crystal & symmetry & functional & result \\
\hline
NaAc$_{3}$Co$_{2}$O$_{9}$ & P321 & r²SCAN+U & calculated least direct gap 1.47 eV; calculated band gap with spin-orbit coupling 1.21 eV \\
Y$_{2}$CoPtO$_{6}$ & P2$_{1}$/c & DFT-HSE06 & calculated least direct gap 3.58 eV; calculated band gap with spin-orbit coupling 3.44 eV \\
Rb2KInCl4 & P2/m & DFT-HSE06 & calculated least direct gap 4.28 eV; calculated band gap with spin-orbit coupling 4.09 eV \\
ordered LiTa$_{0.5}$Nb$_{0.5}$S$_{2}$ & P-6m2 & DFT-HSE06 & calculated least direct gap 1.74 eV; calculated band gap with spin-orbit coupling 1.07 eV; calculated least direct gap with spin-orbit coupling 1.56 eV \\
GeVI4 & C2/m & DFT-HSE06 & calculated least direct gap 2.62 eV; calculated band gap with spin-orbit coupling 2.56 eV \\
RaSrZrSnO$_{6}$ & F-43m & DFT-HSE06 & calculated least direct gap 5.79 eV; calculated band gap with spin-orbit coupling 5.79 eV; calculated least direct gap with spin-orbit coupling 5.79 eV \\
CsAmS4 & P4/nbm & DFT-HSE06 & calculated least direct gap 1.47 eV \\
NaCuHfSe$_{2}$S & Cmcm & DFT-r2SCAN & calculated least direct gap 0.75 eV; calculated band gap with spin-orbit coupling 0.68 eV \\
Mg2FeRuO6 & R3 & GW (G₀W₀@r²SCAN) & calculated least direct gap 2.06 eV; distance between the two spins' valence tops 0.07 eV; distance between the two spins' conduction bottoms 0.63 eV; quasiparticle weight at valence top 0.70; quasiparticle weight at conduction bottom 0.68 \\
Tl$_{2}$VBr$_{4}$F$_{2}$ & I4/mmm & DFT-HSE06 & calculated least direct gap 1.99 eV; calculated band gap with spin-orbit coupling 1.94 eV \\
C$_{14}$H$_{17}$N$_{3}$O$_{4}$S & P-1 & DFT-HSE06 & calculated least direct gap 2.89 eV; calculated band gap with spin-orbit coupling 2.82 eV \\
ordered Cd$_{0.5}$Zn$_{0.5}$S & I-42d & GW (G₀W₀@r²SCAN) & calculated least direct gap 2.88 eV; quasiparticle weight at valence top 0.77; quasiparticle weight at conduction bottom 0.81; calculated band gap with spin-orbit coupling 2.87 eV; calculated least direct gap with spin-orbit coupling 2.87 eV \\